Computed values

r2SCAN-D4//ωB97X-D3(BJ) predicts that the gas-phase ion-pair formation e⁻ + Co(MeCp)(CO)2 → Co(CO)2⁺ + MeCp⁻ + e⁻ (remark: not checked against measurements) has a thermochemical threshold energy at 0 K of 9.59 eV.
DFT-r2SCAN gives W interstitial at the interstitial-type Frank partial dislocation in cubic silicon (Fd-3m) (Burgers vector 1/3⟨111⟩, line along ⟨110⟩, fault plane (111), core structure: 5/7 ring, with every atom fourfold, one defect per 15.4 Å of line) (remark: not checked against measurements) a transition level above the bulk valence band (+1/0, in the bulk) of 0.12 eV.
DFT-r2SCAN gives an O atom (bonded to 2 In and 1 Zn; 2.53 Å from the defect) at interstitial H (charge -1; as H on metal; nearest metals In at 1.9 Å, In at 2.1 Å, In at 2.8 Å, In at 2.8 Å and Zn at 2.9 Å) in amorphous InGaZnO$_{4}$ with a low mass density of 4.75 g cm⁻³ (remark: not checked against measurements; a learned potential made the glass; the structure isn't a minimum in HSE06; usually not the lowest form at this charge; without the cell's charged background, about 0.2 eV higher per unit of positive charge; with the core hole its sign may differ) an initial-state O 1s binding-energy shift (relative to its element's mean in the defect-free film) of -0.14 eV and an initial-state O 1s binding-energy shift (relative to the same atom without the defect) of -0.58 eV.
RPBE//r2SCAN+rVV10 gives the etch step (*O)3Si(OH) + HCl(g) + H2O(g) → (*O)3SiCl + H2O(g) + H2O(g) (HCl replacing OH, with H2O as the proton's relay) on amorphous SiO2 with 4.1 OH per nm² (at a site where one Si atom starts bonded to O at 1.59, O at 1.61, O at 1.64, O at 1.65 Å, 1.45 nm² cell) (remark: r2SCAN+rVV10 missed its lab check on barriers; a higher saddle may lie on the way; one patch of a glass that a learned potential made; one site of one small amorphous model; the saddle covers only a later part of the step; the saddle covers only part of the step; the surface is metastable, as it has a lower form) a reverse barrier (from the adsorbed products) of 0.19 eV.
r2SCAN+rVV10 predicts that Zn+Ti co-substituted rocksalt AlN (cation-site fractions: 16.7% Zn, 16.7% Ti) (stress-free, one quasi-random Al32Zn8Ti8N48 cell) (remark: this method missed its lab check) has an energy relative to the wurtzite phase of 244.1 meV per formula unit.
HSE06 on r2SCAN geometries gives the monoclinic β polymorph of Ga$_{2}$O$_{3}$ (C2/m) with Ga-site Nb doping (site fraction 4.17%, dopant density 1.6×10²¹/cm³) (periodic array of neutral dopants, site beside 6 O, at the undoped r2SCAN lattice, site symmetry m, no spin-orbit coupling) (remark: not checked against measurements; dopant states pin the Fermi level, so the carrier count is an estimate) a band velocity relative to the undoped band's (corrected for the array's band folding, conduction band, at the level that one electron per dopant would reach) of 0.99, a spectral weight kept by the unfolded band (conduction band, at the level that one electron per dopant would reach) of 96 %, a share of the band on Nb (conduction band, at the level that one electron per dopant would reach) of 0.5 % and a share of the band on the replaced atom before doping (conduction band, at the level that one electron per dopant would reach) of 2.1 %.
RPBE//rev-vdW-DF2 predicts that the reaction H2* + F* → HF* + H* on Mo/N-terminated β-Mo2N(001) has an activation barrier from the separately adsorbed reactants of 1.21 eV.
harmonic transition-state theory on rev-vdW-DF2 predicts that the reaction AlH2(N(CH3)3)* → AlH(N(CH3)3)* + H* on Al/Ir-terminated IrAl(110) (remark: this method missed its lab check on barriers; a bond is so stretched that an adsorbate may be little more than its pieces) has a log10 of the forward rate constant in s⁻¹ (200 °C) of 11.4, a log10 of the forward rate constant in s⁻¹ (300 °C) of 11.7, a log10 of the forward rate constant in s⁻¹ (400 °C) of 11.9 and a log10 of the backward rate constant in s⁻¹ (300 °C, per site at unit coverages) of 9.5.
DFT-r2SCAN predicts that an O atom (neighbours Zn at 1.96 Å (which has 3 O), Zn at 2.01 Å (3 O), Zn at 2.03 Å (4 O), Zn at 2.20 Å (4 O); 2.89 Å from the defect) at an O vacancy (charge +1; the missing O was bonded to 4 Zn; nearest metals Zn at 1.6 Å, Zn at 2.1 Å, Zn at 2.7 Å, Zn at 2.7 Å and Ga at 3.2 Å) in amorphous Ga-Zn oxide (Ga:Zn = 1:5) (remark: not checked against measurements; a learned potential made the glass; this form is never the stable one in HSE06) has an isotropic ¹⁷O hyperfine coupling of -67.7 MHz, a principal ¹⁷O hyperfine value (smallest in size) of -57.7 MHz, a principal ¹⁷O hyperfine value (middle in size) of -58.0 MHz and a principal ¹⁷O hyperfine value (largest in size) of -87.4 MHz.
ωB97X-D3(BJ) gives gaseous BBr3(OMe2)⁺ (doublet, cation of: tribromo(dimethyl ether)boron) a largest Br-B-O angle of 114 degrees.
a collision-limit estimate on PBE0-D3(BJ) gives the gas-phase reaction Co(acac)(C2H4)2 → Co(C2H4)2 + acac (acac: acetylacetonato) (remark: not checked against measurements; a ground state's spin is unsure) a log10 of an upper bound on the high-pressure rate constant in s⁻¹ (200 °C) of -17.4, a log10 of an upper bound on the high-pressure rate constant in s⁻¹ (300 °C) of -11.0 and a log10 of an upper bound on the high-pressure rate constant in s⁻¹ (400 °C) of -6.4.
RPBE//rev-vdW-DF2 predicts that SiI$_{2}$CH$_{3}$* decomposition to CH$_{3}$* + SiI$_{2}$* on an Si-terminated PtSi(011) slab with axes labelled so that b < a < c (remark: not checked against measurements) has a reaction energy (each species adsorbed separately) of -0.11 eV.